Calculated properties

When cubic barium calcium titanium oxide BaCaTi₂O₆ in Fm3̄m (biaxial ε∥ = +0.75%, (111) plane) is calculated with vdW-DF-cx, the theoretical bandgap is 1.75 eV.

When PbCl<sub>2</sub> (lead chloride) in Cmce, orthorhombic (lattice fixed to that of PbBr<sub>2</sub>) is calculated with GW (G₀W₀@PBE), the theoretical smallest direct gap is 5.182 eV. Experimentally, unstrained PbCl2 (orthorhombic, Pnma) has a band gap of 4.88 eV (298 K).

When NiAs-type titanium arsenide ((0001) plane strained biaxially by +0.8%) is calculated with PET-MAD-S 1.6 (machine-learned potential), the min. optical phonon freq. at Γ (imag. as negative) is 185.6 cm^-1.

When Cs<sub>2</sub>PdBr<sub>4</sub> (cesium tetrabromopalladate(II)) in P4/mmm, tetragonal is calculated with RPBE, the enthalpy of formation is -1.27 eV/atom.

When AlGa<sub>2</sub>Sb<sub>3</sub> in I-4m2, tetragonal is calculated with GGA-PBE, the mean atomic volume is 30.5 Å3/atom.

We ran PET-OMat-S (machine-learned potential) on Ag<sub>2</sub>Au<sub>2</sub>NaP<sub>4</sub> in P-3m1, trigonal and found that its C11 is 99.94 GPa, its C12 is 72.13 GPa, its C13 is 26.68 GPa, its C33 is 51.65 GPa and its C44 is -13.73 GPa.

When NbVC<sub>2</sub> in P4/mmm, tetragonal is calculated with GGA-PBEsol, the electronic DOS in a window of about ±0.2 eV centered on the Fermi energy is 0.508 states/eV per atom, the mean Fermi speed is 5.178 10⁵ m/s, the Hill-averaged shear modulus G<sub>H</sub> is 215.8 GPa, the Hill-averaged Young's modulus is 528.3 GPa, the C11 is 596.6 GPa and the C12 is 232.6 GPa.

When MnFeNi6 in Pmm2 is calculated with MACE-MPA-0 (machine-learned potential), the K<sub>0</sub> is 185 GPa.

When Ge<sub>5</sub>Se<sub>4</sub>Te in C2/m, monoclinic is calculated with DFT-LDA, the enthalpy of formation is -0.24 eV/atom.

When Sc<sub>2</sub>AuAgO<sub>4</sub> in P-6m2, hexagonal is calculated with GGA-PBEsol, the mean atomic volume is 13.5 Å3/atom.

When GaIn<sub>3</sub>P<sub>4</sub> in R3m, rhombohedral ((0001) plane strained biaxially by -1.6%) is calculated with GFN1-xTB (tight binding), the mean atomic volume is 24.8 Å3/atom.

When Ru<sub>2</sub>LaNaO<sub>6</sub> in Amm2, orthorhombic (+3% biaxial strain in (001), no Poisson relaxation) is calculated with GGA-PBEsol, the magnetization M is 0.11 μ_B/atom.